formula	space group	theory	remark	lowest zone-center optical phonon frequency (negative if imaginary) [1/cm]
Al2Co8MoTa	P3m1	r2SCAN	doubtful	66.66
Sn2Au2Ce	I4/mmm	PET-OMat-S (machine-learned potential)	doubtful: it relaxed to a cell whose proportions differ from the given one's by over 8%	-58.94
Sn2AgCa	P4/nmm	r2SCAN	-	25.10
NiPt2Ru3	C2/m	PBEsol	-	107.7